DFT results

At the HSE06 on r2SCAN geometries level, an In atom (neighbours O at 2.09, 2.12, 2.13 and 2.24 Å; H at 2.12 Å; nearest metal Ga at 3.27 Å; 2.12 Å from the defect) at an O vacancy holding one H (charge 0; as H on metal; the missing O was bonded to 3 In and 1 Zn; nearest metals Zn at 1.8 Å, In at 1.9 Å, In at 2.3 Å, In at 2.3 Å and Ga at 3.5 Å) in InGaZnO4 (amorphous) (remark: a learned potential made the glass; it may ionize in a larger cell; this form is never the stable one in HSE06) shows a s-like net spin within the atom's PAW radius of 0.014 electrons, a spin-up minus spin-down p occupancy of the atom's PAW sphere of 0.015 electrons and a n_d↑ − n_d↓ in the atom's PAW sphere of 0.004 electrons.